{"compound": "monoclinic ordered Sc0.5In0.5N", "space_group": "C2/c", "system": "neutral V(N) center (next to 4 In and 2 Sc), 32-atom simulation cell, with respect to the elemental phases", "method": "PBEsol", "energy of formation [eV]": 2.2}
{"compound": "NiTa2S6", "system": "neutral V(Ta) center in a sheet, 27-atom simulation cell, with respect to the elemental phases", "method": "LDA", "remark": "doubtful: it includes the strain energy of another functional's geometry", "energy of formation [eV]": 6.3}
{"compound": "tetragonal MgZr2Al", "space_group": "P4/mmm", "system": "neutral Al(Mg) center, 36-atom simulation cell, with respect to the elemental phases", "method": "r2SCAN+rVV10", "energy of formation [eV]": -0.7}
{"compound": "LiHg2AlSe4", "space_group": "I-4", "system": "neutral Al interstitial, 40-atom cell, from the pure elements", "method": "optB88-vdW", "remark": "doubtful: it includes the strain energy of another functional's geometry", "energy of formation [eV]": 1.7}
{"compound": "monoclinic Rh3PtGa2", "space_group": "P2/m", "system": "neutral Ga(Pt) center, 24-atom simulation cell, with respect to the elemental phases", "method": "MACE-MPA-0 (machine-learned potential)", "energy of formation [eV]": -1.1}
{"compound": "monoclinic Rb2KYF6", "space_group": "P21/c", "system": "neutral V(F) center (site 2 of 3), 40-atom simulation cell, with respect to the elemental phases", "method": "r²SCAN", "energy of formation [eV]": 6.7}
{"compound": "orthorhombic Hf2TaGe6", "space_group": "C222", "system": "neutral V(Hf) center, 36-atom simulation cell, with respect to the elemental phases", "method": "MACE-MPA-0 (machine-learned potential)", "energy of formation [eV]": 2.8}
{"compound": "BaAuIn2Ge", "space_group": "I4mm", "system": "neutral In vacancy, 25-atom cell, from the pure elements", "method": "PBEsol", "energy of formation [eV]": 1.0}
{"compound": "monoclinic Pt5PdAg2", "space_group": "C2/m", "system": "neutral V(Pt) center (next to 4 Pd and 8 Pt), 32-atom simulation cell, with respect to the elemental phases", "method": "MS-PBEl", "remark": "doubtful: it includes the strain energy of another functional's geometry", "energy of formation [eV]": 1.2}
{"compound": "trigonal Pt2NiCuAl6", "space_group": "P3m1", "system": "neutral Pt(i) center, 30-atom simulation cell, with respect to the elemental phases", "method": "HSE06", "remark": "doubtful: it includes the strain energy of another functional's geometry", "energy of formation [eV]": -2.0}
{"compound": "Ga4BAs5", "space_group": "I-4", "system": "neutral B interstitial, 40-atom cell, from the pure elements", "method": "rVV10", "remark": "doubtful: it includes the strain energy of another functional's geometry", "energy of formation [eV]": 3.4}
{"compound": "triclinic LiMnPO5", "space_group": "P-1", "system": "neutral V(Mn) center (site 2 of 2), 32-atom simulation cell, with respect to the elemental phases", "method": "r²SCAN", "remark": "doubtful", "energy of formation [eV]": 10.7}
{"compound": "Zr7As4", "space_group": "P-1", "system": "neutral As vacancy (site 3 of 4), 44-atom cell, Zr-rich", "method": "LDA", "remark": "doubtful: it includes the strain energy of another functional's geometry", "energy of formation [eV]": 1.8}
{"compound": "AgCu2Al4", "space_group": "R-3m", "system": "neutral Ag vacancy, 28-atom cell, from the pure elements", "method": "r²SCAN", "energy of formation [eV]": 0.8}
{"compound": "triclinic Hf2Pt3Se5Te5", "space_group": "P1", "system": "neutral Li(i) center, 30-atom simulation cell, with respect to the elemental phases", "method": "rVV10", "energy of formation [eV]": -1.1}
{"compound": "ScNi2AsO6", "space_group": "R3", "system": "neutral Ni vacancy (site 2 of 2), 40-atom cell, from the pure elements", "method": "r²SCAN", "remark": "doubtful: it includes the strain energy of another functional's geometry", "energy of formation [eV]": 2.6}
{"compound": "rhombohedral Zr2V3Al", "space_group": "R-3m", "system": "neutral antisite vanadium on the Al sublattice, 24-atom simulation cell, with respect to the elemental phases", "method": "mBEEF", "remark": "doubtful: it includes the strain energy of another functional's geometry", "energy of formation [eV]": 0.8}
{"compound": "monoclinic WMo3Se5Te3", "space_group": "Pm", "system": "neutral V(Mo) center (site 2 of 3), 24-atom simulation cell, with respect to the elemental phases", "method": "rVV10", "energy of formation [eV]": 3.2}
{"compound": "monoclinic Al2Se5", "space_group": "C2/m", "system": "neutral V(Al) center, supercell size: 42 atoms, chemical potential limit: Se-rich", "method": "r2SCAN+D3(BJ)", "remark": "doubtful: the cell's symmetry or starting geometry may have kept it from a lower structure", "energy of formation [eV]": 2.1}
{"compound": "monoclinic CdHg3ZnS5", "space_group": "Cm", "system": "neutral Hg(i) center, 30-atom simulation cell, with respect to the elemental phases", "method": "HSE06", "remark": "doubtful: it includes the strain energy of another functional's geometry", "energy of formation [eV]": 1.9}
{"compound": "trigonal Ni6AuAg3In2", "space_group": "P3m1", "system": "neutral V(Ag) center (site 2 of 3), 36-atom simulation cell, with respect to the elemental phases", "method": "HSE06", "remark": "doubtful: it includes the strain energy of another functional's geometry", "energy of formation [eV]": 1.3}
{"compound": "hexagonal KCuS", "space_group": "P63/mmc", "system": "neutral V(S) center, 24-atom simulation cell, with respect to the elemental phases", "method": "LDA", "remark": "doubtful: it includes the strain energy of another functional's geometry", "energy of formation [eV]": 3.9}
{"compound": "tetragonal Ag8P", "space_group": "I4/mmm", "system": "neutral H(i) center, supercell size: 27 atoms, chemical potential limit: Ag-rich", "method": "r²SCAN", "energy of formation [eV]": 0.8}
{"compound": "rhombohedral Pb8S3SeTe4", "space_group": "R-3m", "system": "neutral V(Te) center (site 2 of 2), 32-atom simulation cell, with respect to the elemental phases", "method": "SCAN", "remark": "doubtful: it includes the strain energy of another functional's geometry", "energy of formation [eV]": 2.4}